{"formula": "BN", "sg": "F4̄3m, No. 216", "case": "cadmium-on-boron substitution (Cd_B)", "xc": "HSE06", "remark": "this charge state isn't settled", "nearest-neighbor Cd-N distance (charge state +1) [Å]": 1.92, "displacement of Cd from the lattice site in charge state +1 [Å]": 0.01, "nearest-neighbor Cd-N distance (charge state -1) [Å]": 1.92, "displacement of Cd from the lattice site in charge state -1 [Å]": 0.01}